According to HSE06+D3(BJ), C$_{10}$H$_8$N$_2$S in P$\bar{1}$ (pressurized to 1.5 GPa) has a theoretical VBM–CBM gap of 3.91 eV.

At the v2-sregTM level, SnZnNi$_6$ in P$\bar{6}$m2 shows a net magnetic moment μ of 0.18 μ_B/atom.